Simulation summary

Task: estimate the GGA-PBEsol result for the indium gallium aluminum antimonide In3Ga2AlSb6 (#156) (P3m1 site ordering, fraction of unlike pairs = 25%).
Answer: E_rel (reference: P3m1 ordering, 0% unlike pairs) 1.139 meV atom⁻¹

Q: What does rev-vdW-DF2 give for W2SSe2Te (P3m1) (P3m1 order with 10% unlike pairs)?
A: The E_rel (reference: P3m1 ordering, 0% unlike pairs) is 4.857 meV atom⁻¹.

Task: estimate the GGA-PBEsol result for TiSnSe4 (Pmc21) (remark: doubtful: it includes the strain energy of another functional's geometry).
Answer: E_rel (reference: P3m1 ordering, 0% unlike pairs) 16.96 meV atom⁻¹